DFT results

PBEsol predicts that Zn2SrSiAs (I4mm) has a lowest zone-center optical phonon frequency (negative if imaginary) of 46.21 cm⁻¹.
r²SCAN gives ordered Ga0.25Al0.75Sb (P3m1) a lowest zone-center optical phonon frequency (negative if imaginary) of 40.73 cm⁻¹.
B3LYP+SOC gives RbCsBr2F2 (I4mm) a lowest zone-center optical phonon frequency (negative if imaginary) of 40.06 cm⁻¹.
MACE-MPA-0 (machine-learned potential) gives Ta2ZrGe2Si4 (C222) a lowest zone-center optical phonon frequency (negative if imaginary) of 109.7 cm⁻¹.
PBEsol predicts that ordered Ta0.5Nb1.5Au (Amm2) has a lowest zone-center optical phonon frequency (negative if imaginary) of 69.08 cm⁻¹.
PBEsol gives Ta3TiC2P2 (P3m1) a lowest zone-center optical phonon frequency (negative if imaginary) of 101.5 cm⁻¹, a basal-plane resistivity due to electron-phonon scattering at room temperature of 14.47 μΩ·cm, a phonon-limited electrical resistivity ρc at room temperature of 13.26 μΩ·cm, a dimensionless electron–phonon coupling λel-ph of 0.276 and an electronic MFP λe (T = 300 K) of 11.89 nm.
LDA gives NiInSb (F-43m) a lowest zone-center optical phonon frequency (negative if imaginary) of 140.9 cm⁻¹.
PBEsol predicts that CdHgZn2Se4 (P3m1) (+4.5% shear strain between [11-20] and [1-100]) has a lowest zone-center optical phonon frequency (negative if imaginary) of 21.29 cm⁻¹.
PET-OMAD-S (machine-learned potential) predicts that TiPdPt (P63/mmc) has a lowest zone-center optical phonon frequency (negative if imaginary) of 64.35 cm⁻¹.
HSE06 predicts that MnIr7 (Fm-3m) (remark: not the ground state; doubtful) has a lowest zone-center optical phonon frequency (negative if imaginary) of 103.0 cm⁻¹.
PET-OMat-S (machine-learned potential) gives AuTa2Si (P4/mmm) a lowest zone-center optical phonon frequency (negative if imaginary) of 76.22 cm⁻¹.
PBEsol predicts that ordered Sn0.4Si0.1Ge0.5 (Imm2) (-2% isotropic strain within the (010) plane) has a lowest zone-center optical phonon frequency (negative if imaginary) of 33.17 cm⁻¹.
r²SCAN predicts that AlIn3As2Sb2 (Cmm2) (uniaxial strain ε = -1% along [010]) has a lowest zone-center optical phonon frequency (negative if imaginary) of 45.42 cm⁻¹.
HSE06 predicts that Nb6MoSn (Pm-3) has a lowest zone-center optical phonon frequency (negative if imaginary) of 116.3 cm⁻¹.
GFN1-xTB (tight binding) gives Al2In2P3As (P-4m2) a lowest zone-center optical phonon frequency (negative if imaginary) of 31.10 cm⁻¹.
PBEsol predicts that ordered MgSe0.25Te0.75 (R3m) (-0.8% isotropic strain within the (0001) plane) has a lowest zone-center optical phonon frequency (negative if imaginary) of 28.16 cm⁻¹, an average electronic part of the relative permittivity of 5.470, a directionally averaged long-wavelength refractive index of 2.339 and a ne − no of 0.003.
PBEsol predicts that V4B2SnGe (P-6m2) has a lowest zone-center optical phonon frequency (negative if imaginary) of 90.39 cm⁻¹, a basal-plane resistivity due to electron-phonon scattering at room temperature of 25.67 μΩ·cm, a phonon-limited electrical resistivity ρc at room temperature of 37.50 μΩ·cm, a dimensionless electron–phonon coupling λel-ph of 0.381 and an electronic MFP λe (T = 300 K) of 5.402 nm.
r²SCAN gives B2NP (Pmn21) (at 6 GPa) a lowest zone-center optical phonon frequency (negative if imaginary) of 234.3 cm⁻¹.
PET-OMat-S (machine-learned potential) gives AlFeCo2 (P4/mmm) a lowest zone-center optical phonon frequency (negative if imaginary) of 157.3 cm⁻¹.
PBEsol predicts that Ga2In2PSb3 (Cm) has a lowest zone-center optical phonon frequency (negative if imaginary) of 36.30 cm⁻¹.
PBEsol gives K2TeCl4I2 (I4/mmm) (at 4.5 GPa) a lowest zone-center optical phonon frequency (negative if imaginary) of -70.60 cm⁻¹, an average electronic part of the relative permittivity of 5.324, a directionally averaged long-wavelength refractive index of 2.307 and a ne − no of 0.430.
PBEsol predicts that AuRuHf2 (Fm-3m) has a lowest zone-center optical phonon frequency (negative if imaginary) of 69.37 cm⁻¹.
MACE-MPA-0 (machine-learned potential) predicts that In4TaHf (P4/mmm) (+2% isotropic strain within the (001) plane) has a lowest zone-center optical phonon frequency (negative if imaginary) of 52.36 cm⁻¹.
PET-OMAD-S (machine-learned potential) gives B2Al4P5As (P3m1) a lowest zone-center optical phonon frequency (negative if imaginary) of 55.88 cm⁻¹.